Calculated properties

We ran r2SCAN on NiCu₆Zn₁₂ (R-3) and found that its interband ε2 (3 eV) is 13 and its interband ε2 (5 eV) is 5.6.
When C₆H₈CoO₄ (C2/c) is calculated with r2SCAN+rVV10, the energy above hull is 110 meV/atom, the cohesive energy is 4.84 eV/atom and the density is 2.00 g/cm³.